Computed values

## GaN, In atom occupying a Ga lattice site complexed with a Ca atom occupying a Ga lattice site (InGa–CaGa), charge +1, spin 1, about Cs symmetry, nucleus: N with 4 Ga at 1.93 to 1.95 Å, 2.89 Å from the atom with the most spin, mean of 2 alike
DFT-HSE06 results
principal ¹⁴N hyperfine value (smallest in size): 0.07 MHz
principal ¹⁴N hyperfine value (middle in size): 0.09 MHz
principal ¹⁴N hyperfine value (largest in size): 5.75 MHz
core-polarization part of the isotropic ¹⁴N hyperfine coupling: -1.87 MHz

## wurtzite AlN (P63mc), Zn on Al's site next to interstitial H, charge +1, spin 1/2, about Cs symmetry, nucleus: N with 3 Al at 1.90 to 1.94 Å and 1 Zn at 2.04 Å, with the most spin
DFT-HSE06 results
principal ¹⁴N hyperfine value (smallest in size): -10.9 MHz
principal ¹⁴N hyperfine value (middle in size): -11.1 MHz
principal ¹⁴N hyperfine value (largest in size): 60.8 MHz
core-polarization part of the isotropic ¹⁴N hyperfine coupling: -24.0 MHz

## BN (#216), B-on-N antisite (BN), charge 0, spin 1, about Cs symmetry, nucleus: N with 4 B at 1.54 to 1.58 Å, 2.57 Å from the atom with the most spin, mean of 2 alike
DFT-HSE06 results
remark: the ground state is unsure
principal ¹⁴N hyperfine value (smallest in size): 2.61 MHz
principal ¹⁴N hyperfine value (middle in size): 3.04 MHz
principal ¹⁴N hyperfine value (largest in size): 7.34 MHz
core-polarization part of the isotropic ¹⁴N hyperfine coupling: -1.37 MHz